| Formula | System | Theory | Enthalpy difference with respect to the R32 structure [meV/atom] |
|---|---|---|---|
| ilmenite MgSnO3 | P = 5 GPa | PBE+D3(BJ) | -13.56 |